YPtP in P-6m2, (11-20) surface, 6.1 Å film; r²SCAN; surface energy: 1.50 J/m2
LuSF in R-3m, (11-20) surface, 7.8 Å film; r²SCAN; surface energy: 0.82 J/m2
AlCu4Ag2(11-20) surface in R3m, No. 160, 6.8 Å thick; r²SCAN; surface energy: 1.18 J/m2
NiRu3Mo2(11-20) surface in P-6m2, No. 187, 8.2 Å thick; GGA-PBEsol; surface energy: 2.87 J/m2
Pd3Pt4Ir(100) surface in I4/mmm, No. 139, 9.7 Å thick; GGA-PBEsol; surface energy: 2.29 J/m2
SnAg(100) surface in I4/m, No. 87, 10.6 Å thick; r²SCAN; surface energy: 0.57 J/m2
TiMgN2(10-10) surface in R-3m, No. 166, 6.1 Å thick; LDA (remark: doubtful: it includes the strain energy of another functional's geometry); surface energy: 3.84 J/m2
AlZn2Y3Mg3(10-10) surface in P-62m, No. 189, 19.7 Å thick; HISS (remark: doubtful: it includes the strain energy of another functional's geometry); surface energy: 1.35 J/m2
NiGe in P4/nmm, (001) surface, 19.2 Å film; GGA-PBEsol; surface energy: 1.42 J/m2
Pt2Ca(10-10) surface in P6_3/mmc, No. 194, 13.9 Å thick; SevenNet-l3i5 (machine-learned potential); surface energy: 0.99 J/m2
NbNi2Al in P63/mmc, (11-20) surface, 10.0 Å film; PET-OMat-S (machine-learned potential); surface energy: 2.23 J/m2
MoN2 in P-6m2, (11-20) surface, 14.4 Å film; r²SCAN+SOC; surface energy: 3.27 J/m2
CoAgRb2Cl6(10-10) surface in P-3m1, No. 164, 11.8 Å thick; PBEsol+U (remark: doubtful: it includes the strain energy of another functional's geometry); surface energy: 0.11 J/m2
TaScO4(100) surface in Pmn2_1, No. 31, 5.9 Å thick; r²SCAN; surface energy: 0.58 J/m2
Co4Mn(110) surface in I4/m, No. 87, 11.6 Å thick; MEAM (force field); surface energy: 1.99 J/m2
InIr2Nb2(100) surface in P4/mbm, No. 127, 11.5 Å thick; HSE (remark: doubtful: it includes the strain energy of another functional's geometry); surface energy: 2.47 J/m2
AgBaSi(100) surface in Immm, No. 71, 8.9 Å thick; HISS (remark: doubtful: it includes the strain energy of another functional's geometry); surface energy: 0.74 J/m2
PbSe2(100) surface in I4/mcm, No. 140, 6.4 Å thick; HSE (remark: doubtful: it includes the strain energy of another functional's geometry); surface energy: 0.31 J/m2
MoZr5(110) surface in P4/mmm, No. 123, 9.3 Å thick; MACE-MPA-0 (machine-learned potential); surface energy: 1.51 J/m2
ordered HfTa0.5Nb0.5O4(100) surface in Cmm2, No. 35, 10.2 Å thick; r²SCAN (remark: doubtful: a label or description may not fit the structure that was computed); surface energy: 0.88 J/m2
CaCu2P2 in P4/nmm, (100) surface, 7.9 Å film; GGA-PBEsol; surface energy: 1.00 J/m2
TlZnCl3 in C2/m, (001) surface, 14.6 Å film; PET-MAD-S 1.6 (machine-learned potential); surface energy: 0.08 J/m2
CaPSe3(110) surface in P2_1/c, No. 14, 9.0 Å thick; GGA-PBEsol; surface energy: 0.50 J/m2
Fe2ThSi2(100) surface in I4/mmm, No. 139, 8.0 Å thick; r²SCAN (remark: doubtful: it includes the strain energy of another functional's geometry); surface energy: 2.30 J/m2
Sc3Pt4In in R-3m, (10-10) surface, 6.6 Å film; HSE (remark: doubtful: it includes the strain energy of another functional's geometry); surface energy: 1.42 J/m2
UB12(001) surface in Fm-3m, No. 225, 7.4 Å thick; r²SCAN; surface energy: 4.12 J/m2
Rb5Cl4I in C2/m, (100) surface, 6.8 Å film; vdW-DF2; surface energy: 0.39 J/m2
Co3Ta(100) surface in I4/mmm, No. 139, 7.2 Å thick; EAM (force field); surface energy: 2.20 J/m2
RhSrO6I(11-20) surface in P312, No. 149, 10.4 Å thick; r²SCAN; surface energy: 1.16 J/m2
Al2Rh(10-10) surface in P-62m, No. 189, 18.4 Å thick; GGA-PBEsol; surface energy: 1.90 J/m2
CuRu6Ta5(001) surface in Immm, No. 71, 13.1 Å thick; r²SCAN; surface energy: 2.61 J/m2
CuCoS2 in R-3m, (11-20) surface, 14.9 Å film; r²SCAN+rVV10; surface energy: 1.02 J/m2